Within PBEsol, a neutral Ni vacancy defect (next to 6 Cu, 2 Ga and 4 Ni) in Ni₃Cu₂Ga (Cmmm) (36 atoms/cell) is found to have an electronic density of states near the Fermi level (within about 0.4 eV) of 0.716 states/eV per atom.

Pd₈InGa₂ (Immm) was studied in r2SCAN+SOC, where its electronic density of states near the Fermi level (within about 0.4 eV) equals 0.376 states/eV per atom.

Within r2SCAN, Nb₃Au (P4/mmm) is found to have an electronic density of states near the Fermi level (within about 0.4 eV) of 0.870 states/eV per atom.

A neutral Pt antisite on the Au site in Sr₂Pt₃AuSi₄ (P4̄m2) (40 atoms/cell) was studied in HISS, where its electronic density of states near the Fermi level (within about 0.4 eV) equals 0.332 states/eV per atom.